Q: What does DFT (r2SCAN) give for rhombohedral GaSc6N7 (R-3)?
A: The formation energy per atom is -1.88 eV/atom.